DFT results

KLaHf2O6 (Amm2, no. 38) | PBEsol | electron effective mass: 0.62 m_e
Bi4O3S3 (C2) | PBE+D3 | electron effective mass: 0.25 m_e
BaSrHfZrO6 (Pmmm, no. 47), uniaxial ε_[001] = +1%, ε⊥ = 0 | PBEsol | electron effective mass: 0.48 m_e
AlInGa2O6 (P-3m1), -0.5% biaxial strain in the (0001) plane | GLLB-SC | electron effective mass: 0.32 m_e
zircon-type CaCrO4, (001) biaxial strain, ε = +0.75% | mBJ | electron effective mass: 2.38 m_e
KInBrI (R3m), at 1.5 GPa | GLLB-SC | electron effective mass: 0.47 m_e
AlB7P8 (Imm2, no. 44) | r²SCAN+rVV10 | electron effective mass: 0.35 m_e
MgCd2Te3 (P3m1), -2.4% uniaxial strain along [11-20] | PBEsol | electron effective mass: 0.09 m_e
HfTiO4 (Pmmm, no. 47), +4.5% shear, axes [100] and [001] | PBEsol (remark: doubtful) | electron effective mass: 0.95 m_e
MgCdZn2Te4 (Pm, no. 6), under biaxial strain of -2.25% in the (001) plane, other dimensions fixed | PBE+D3 | electron effective mass: 0.11 m_e
ScInAlN3 (Cm, no. 8), under biaxial strain of -3.6% in the (001) plane, other dimensions fixed | PBEsol | electron effective mass: 0.47 m_e
K5SnAs3 (P21/c, no. 14), (001) biaxial strain, ε = +0.5% | mBJ | electron effective mass: 0.39 m_e
ScGa2AlO6 (R3, no. 146) | r2SCAN | electron effective mass: 0.40 m_e
TiSiC2 (Cm, no. 8), (001) biaxial strain, ε = -1.6% | r2SCAN (remark: doubtful) | electron effective mass: 0.56 m_e
Tl2TeCl6 (Fm-3m, no. 225) | LDA | electron effective mass: 0.42 m_e
NaCuS (P4/nmm, no. 129), (001) biaxial strain, ε = +3% | PBEsol (remark: doubtful: the gap is so narrow that the bands may be inverted) | electron effective mass: 0.09 m_e